| Crystal | Symmetry | Functional | Remark | Electron band mass [m₀] |
|---|---|---|---|---|
| Bi2 Hf1 O6 Sr1 | No. 146 | r²SCAN+D3(BJ) | - | 1.04 |
| Ga1 P1 S2 Se1 Te1 | No. 1 | r2SCAN | - | 0.85 |
| S6 Sn1 Ti1 Zr1 | No. 156 | HSE06+D3(BJ) | - | 0.69 |
| Ba1 S3 Sn2 | No. 139 | r2SCAN | - | 0.17 |
| KRhO2 | R3m | PBEsol | - | 1.27 |
| Ag2GaBS4 | I-4 | LDA | - | 0.19 |
| Ge4 Mn1 S2 Se3 | No. 160 | HSE06 | not the ground state | 0.30 |
| Hg1 Mg2 Se1 Te3 Zn1 | No. 6 | PBEsol | - | 0.10 |
| RbKS | P4/nmm | rMGGAC | - | 0.36 |
| Ba3 Bi2 O8 | No. 166 | PBEsol | - | 0.30 |
| ordered CdS0.4Te0.6 | No. 44 | MS1 | - | 0.09 |
| Al1 Au1 Hf1 | No. 216 | rSCAN | - | 0.38 |
| Cd3 S3 Se2 Zn2 | No. 160 | r²SCAN+D4 | - | 0.14 |
| Cs4 Hg1 P2 | No. 166 | PBEsol | - | 0.30 |
| Mo1 N3 Sc1 | No. 26 | r²SCAN+SOC | - | 0.79 |
| Al2 As1 Cu1 S2 | No. 119 | TASK | doubtful | 0.44 |
| Ba1 In1 Ir1 Ti1 | No. 216 | r2SCAN | doubtful: the gap is so narrow that the bands may be inverted | 0.96 |
| Na2Pt2P2SO7 | Cm | WC | doubtful | 1.06 |
| Cd1 Hg6 Te7 | No. 160 | HISS | - | 0.03 |
| Cd1 Mg1 Te5 Zn3 | No. 44 | HLE17 | - | 0.15 |
| Sr6HfO8 | Fm-3m | PBEsol | - | 0.45 |
| Au4 Cs1 P2 Rb1 | No. 119 | r2SCAN | doubtful | 0.23 |
| PbSi4O9 | C2 | r2SCAN | doubtful | 1.34 |
| Ca1 Mg1 Se2 | No. 63 | LMBJ | doubtful | 0.65 |
| Li1 O4 Rb1 S1 | No. 216 | r2SCAN | - | 0.61 |
| Pb3 S1 Te3 Zn1 | No. 38 | MS1 | - | 0.21 |
| Be2 Cd3 S4 Se1 | No. 160 | r2SCAN | - | 0.22 |
| In2Ga4TeS3Se2 | Cm | rev-vdW-DF2 | - | 0.25 |
| B3 In1 N4 | No. 6 | HSE06 | - | 0.42 |
| MgPb4Te2S2Se | C2/m | LDA | - | 0.18 |
| Bi4 O4 S1 Te1 | No. 65 | OFR2 | - | 0.16 |
| CdHg2ZnS4 | P3m1 | MS-PBEl | - | 0.07 |